We ran LDA on orthorhombic PbSn (No. 22) ((100)-plane biaxial strain: +1%, cell clamped out of plane) and found that its electronic DOS in a window of about ±0.2 eV centered on the Fermi energy is 0.541 states/eV per atom.